DFT results

Formula & Symmetry & Case & Functional & Remark & Result \\
\hline
(311) AlPt3 surface & Pm-3m, #221 & 7.0 Å thin film & DFT (LDA) & doubtful: it includes the strain energy of another functional's geometry & surface energy γ 2.3 J/m^2 \\
In2Ga3AlAs6 & Pmm2 & Se substituting for As (site 4 of 4), 1 in 12 & DFT-r2SCAN & doubtful & ΔE_sub 0.3 eV \\